First-principles data

Within r²SCAN, an O atom (neighbours Ga at 1.79 Å (which has 3 O), Ga at 1.90 Å (5 O), Ga at 2.21 Å (5 O); 2.64 Å from the defect) at an O vacancy with one H 2.1 Å away (charge 0; as H on metal; the missing O was bonded to 3 Ga; the metals nearest to the vacant site are Ga at 1.1 Å, Ga at 1.8 Å, Ga at 3.0 Å, Ga at 3.5 Å and Ga at 3.7 Å) in amorphous Ga2O3 (remark: a learned potential made the glass; this form is never the stable one in HSE06) is found to have a s-channel spin population in the atom's projector augmented-wave sphere of 0.004 electrons and an atomic p spin population (PAW sphere) of 0.091 electrons.
Within HSE06 on r2SCAN geometries, a Ga atom (neighbours O at 1.83, 1.89 and 1.94 Å; nearest metal Zn at 2.87 Å; 1.92 Å from the defect) with the most spin in its sphere at an O vacancy holding one H (charge 0; as H on metal; the missing O was bonded to 1 Ga and 2 Zn; nearest metals Ga at 1.9 Å, Zn at 1.9 Å, Zn at 2.2 Å, Zn at 3.4 Å and Ga at 3.8 Å) in amorphous InGaZnO<sub>4</sub> (remark: a learned potential made the glass; it may ionize in a larger cell; this form is never the stable one in HSE06) is found to have a s-channel spin population in the atom's projector augmented-wave sphere of 0.188 electrons, an atomic p spin population (PAW sphere) of 0.112 electrons and a d spin density integrated over the atom's PAW sphere of 0.001 electrons.